Calculated properties

the reaction Al(C2H5)2I* → Al(C2H5)2* + I* on Al-terminated D023-ZrAl3(110) was studied in optB88-vdW//rev-vdW-DF2 (remark: the same calculation in rev-vdW-DF2 missed its lab check; no saddle, as the path falls straight to the products; a reactant or product has no intact minimum; further bonds break past the saddle), where its maximum energy along the proposed reaction path, relative to the gas-phase reactant equals -1.70 eV.
Within optB88-vdW//rev-vdW-DF2, the reaction MoO2F2* → MoO2F* + F* on Mo(110) precovered with 10.7 Si per nm² (1.12 nm² cell) (remark: the same calculation in rev-vdW-DF2 missed its lab check on clean surfaces' barriers; no saddle, as the path falls straight to the products) is found to have a maximum energy along the proposed reaction path, relative to the gas-phase reactant of -2.18 eV.
Within r²SCAN+rVV10//rev-vdW-DF2, I-I bond scission in adsorbed I2 to give 2 I* on W(110) (remark: the same calculation in rev-vdW-DF2 missed its lab check; no saddle, as the path falls straight to the products; a reactant or product has no intact minimum) is found to have a maximum energy along the proposed reaction path, relative to the gas-phase reactant of -2.59 eV.
the decomposition of AlCl3* to AlCl2* + Cl* over aluminum-terminated Al3Ta(110) with preadsorbed tantalum (17.9 atoms/nm²) (1.4 nm² cell) was studied in r²SCAN+rVV10//rev-vdW-DF2 (remark: the same calculation in rev-vdW-DF2 missed its lab check on clean surfaces' barriers; no saddle, as the path falls straight to the products; a reactant or product has no intact minimum; further bonds break past the saddle), where its maximum energy along the proposed reaction path, relative to the gas-phase reactant equals -5.09 eV.
O3* → O2* + O* on Ru(10-15) with 2.4 Me-amd per nm² (1.69 nm² cell, Me-amd: N,N'-dimethylacetamidinate) was studied in optB88-vdW//rev-vdW-DF2 (remark: the same calculation in rev-vdW-DF2 missed its lab check on clean surfaces' barriers; no saddle, as the path falls straight to the products; a reactant or product has no intact minimum), where its maximum energy along the proposed reaction path, relative to the gas-phase reactant equals -3.81 eV.
Within r²SCAN+rVV10//rev-vdW-DF2, the reaction Cu(Me-amd)* → Cu(CH3NC(CH3)NCH2)* + H* on Al-terminated θ-CuAl2(001) precovered with 15.7 Al per nm² (1.46 nm² cell, Me-amd: N,N'-dimethylacetamidinate) (remark: the same calculation in rev-vdW-DF2 missed its lab check on clean surfaces' barriers; the surface itself rearranges; no saddle was found on the path) is found to have a maximum energy along the proposed reaction path, relative to the gas-phase reactant of -3.90 eV.
MoOCl4* → MoCl4* + O* on Cl-precovered, Si-terminated tetragonal MoSi2(112) (6.5 Cl/nm²) (1.24 nm² cell) was studied in r²SCAN+rVV10//rev-vdW-DF2 (remark: the same calculation in rev-vdW-DF2 missed its lab check on clean surfaces' barriers; the surface itself rearranges; the layer rearranges into a higher form than its reference, and a lower one may exist; may include a further rebuilding of the surface; the barrier may be far too high, as the top wasn't joined to the reactant; any barrier to entering the layer is left out; no saddle, as the path falls straight to the products), where its maximum energy along the proposed reaction path, relative to the gas-phase reactant equals -1.19 eV.
Within RPBE//rev-vdW-DF2, the reaction O3* → O2* + O* on Rh(211) precovered with 1.7 (Cp) per nm² (1.78 nm² cell) (remark: the search may have missed a lower arrangement of the layer; no saddle was found on the path) is found to have a maximum energy along the proposed reaction path, relative to the gas-phase reactant of -2.54 eV.